Simulation summary

formula & space group & method & remark & highest phonon wavenumber at q = 0 (without LO–TO splitting) [cm⁻¹] \\
\hline
SrCaAsI & Pmm2 & rev-vdW-DF2 & without LO-TO splitting & 237 \\